According to HISS, self-trapped holes (a peroxide at charge +2) in amorphous In-Ga-Zn oxide (In:Ga:Zn = 2:3:1) (remark: a learned potential made the glass; not checked against measurements, and a related check on crystals missed) has a σ[ε(+2/0)] across sites at the VBM of 0.27 eV and a SD of ε(+2/0) − E_VBM over sites at the valence band top of 0.21 eV.
At the r²SCAN level, self-trapped holes (a peroxide at charge +2) in amorphous Ga-Zn oxide (Ga:Zn = 1:2) (remark: a learned potential made the glass; not checked against measurements, and a related check on crystals missed) shows a σ[ε(+2/0)] across sites at the VBM of 0.24 eV and a SD of ε(+2/0) − E_VBM over sites at the valence band top of 0.26 eV.